NHNH(ads) on Mo(111) by rev-vdW-DF2 (remark: this method missed its lab check on binding energies) → harmonic Gibbs free energy of adsorption at 10 Pa and 200 °C -1.75 eV, harmonic Gibbs free energy of adsorption at 10 Pa and 300 °C -1.49 eV, harmonic Gibbs free energy of adsorption at 10 Pa and 400 °C -1.24 eV